## Ra₂CmSbO₆ (Fm3̄m)
r²SCAN results
Cm spin moment magnitude (with SOC): 6.16 μ_B